hexagonal intermetallic Zr6FeAl2 (P-62m), (21-30)-oriented surface; r2SCAN; surface formation energy: 1.8 J/m²
Mg16SbS15 (Fmm2); r²SCANh; formation enthalpy: -1.5 eV atom⁻¹
MnGeN2 (Pna21), interstitial Ni; r2SCAN; relaxation volume Ω_rel of an interstitial nickel atom: 11.6 Å³; change in total magnetic moment of the cell on adding one Ni atom: 0.00 μ_B
orthorhombic intermetallic MgPtAl2 (Cmcm); r2SCAN; density: 6.61 g/cm3; formation energy with respect to competing phases: -8 meV/atom; atomisation energy per atom: 4.41 eV atom⁻¹; DOS(EF): 0.32 per eV per atom
tetragonal mercury cadmium telluride HgCdTe2 (I-42d), (102)-oriented surface; r2SCAN; surface formation energy: 0.2 J/m²
cubic intermetallic LiPd2Sn (Fm-3m), (110)-oriented surface; RPBE; O adsorption energy (RPBE): 1.01 eV; *CO adsorption energy ΔE from RPBE: -0.94 eV; ΔE(*O) − ΔE(*CO) (GGA-RPBE): 1.956 eV
Mn2CoAl2B2 (Cmmm); r2SCAN; density: 5.72 g/cm3; formation energy with respect to competing phases: 19 meV/atom; atomisation energy per atom: 4.83 eV atom⁻¹; DOS(EF): 0.37 per eV per atom
Cs2CaTe2 (Ibam); HSE06; magnetic moment per atom: 0.0 Bohr magnetons per atom
alpha-MoZnO4, (010)-oriented surface; r2SCAN; surface formation energy: 0.4 J/m²
BaAg3Ga2 (Cmcm); r2SCAN; cell volume per atom: 22 A^3/atom
ilmenite-type NbNaO3 (R-3), without spin polarization; r²SCAN+rVV10; formation enthalpy: -2.8 eV atom⁻¹; vs experiment: NbNaO3 (orthorhombic, Pbcm): formation enthalpy -1287 kJ/mol (298 K)
monoclinic MnCd31O16Te16 (C2); HSE06; calculated band gap Eg: 0.4 eV
SmBiTe3 (R3m), neutral Te vacancy, Te-rich; r²SCAN+rVV10; energy of formation: 2.2 eV
NaGdMgWO6 (P21), (001) surface; r²SCAN+U; ΔE_H* (anion site): 0.15 eV
cubic indium aluminum arsenide InAl3As4 (P-43m), start: r²SCAN; G₀W₀@r²SCAN; smallest vertical quasi-particle gap at the G₀W₀ level with an r²SCAN reference: 2.47 eV; Eg,dir − Eg (G0W0 on r2SCAN): 0.03 eV
triclinic Al8ZnMg7O8N8 (P1); HSE06; formation enthalpy: -2.0 eV atom⁻¹